ordered Cd$_{0.25}$Hg$_{0.25}$Zn$_{0.5}$Te (No. 8), +2% [010] uniaxial strain by DFT (PBE) → lattice parameter a 16.69 Å, lattice parameter b 4.606 Å, cell length c 7.781 Å, calculated density 5.969 g/cc, avg. NN distance r$_{NN}$ 2.734 Å, shortest Cd–X distance (X in the first shell) 2.846 Å
HgCoVO$_4$ (No. 63) by PBE+U → lattice parameter a 5.928 Å, lattice parameter b 9.112 Å, cell length c 6.750 Å
ordered In$_{0.5}$Al$_{0.5}$Bi (No. 160) by DFT (PBEsol) → lattice parameter a 4.614 Å, cell length c 22.59 Å, calculated density 6.693 g/cc, avg. NN distance r$_{NN}$ 2.786 Å, shortest In–X distance (X in the first shell) 2.865 Å, maximum distance from In to its first-shell neighbors 2.899 Å
ScTaB2 (Pmn21), -1.5% uniaxial strain along [010] by DFT (PBEsol) → lattice parameter a 3.143 Å, lattice parameter b 6.334 Å, cell length c 4.721 Å, calculated density 8.745 g/cc, avg. NN distance r$_{NN}$ 2.137 Å, shortest Ta–X distance (X in the first shell) 2.370 Å
Sc$_6$InN$_7$ (No. 166), +1% (0001) biaxial strain by DFT (PBEsol) → lattice parameter a 3.220 Å, cell length c 54.09 Å, calculated density 4.951 g/cc, avg. NN distance r$_{NN}$ 2.254 Å, shortest In–X distance (X in the first shell) 2.309 Å, maximum distance from In to its first-shell neighbors 2.309 Å
ordered Sn$_{0.5}$Si$_{1.5}$Ge$_3$Pb (No. 157), -2.4% (0001) biaxial strain by r2SCAN meta-GGA → lattice parameter a 7.018 Å, cell length c 6.963 Å, calculated density 5.887 g/cc, avg. NN distance r$_{NN}$ 2.489 Å, shortest Pb–X distance (X in the first shell) 2.616 Å, maximum distance from Pb to its first-shell neighbors 2.667 Å
CuPd2AuSn2 (P-3m1), at 10 GPa by r2SCAN meta-GGA → lattice parameter a 4.528 Å, cell length c 5.421 Å, calculated density 12.26 g/cc, avg. NN distance r$_{NN}$ 2.655 Å, shortest Sn–X distance (X in the first shell) 2.627 Å, maximum distance from Sn to its first-shell neighbors 3.017 Å
ordered Hf$_{0.75}$Ti$_{0.25}$Se$_2$ (No. 12) by r2SCAN+D3(BJ) → lattice parameter a 25.41 Å, lattice parameter b 3.701 Å, cell length c 6.405 Å, calculated density 6.921 g/cc, avg. NN distance r$_{NN}$ 2.623 Å, angle between the a and c axes of the conventional cell 104.6 °